According to TASK, LaBiO2IBr (space group Imm2, no. 44) has an average electron effective mass of 0.35 m0.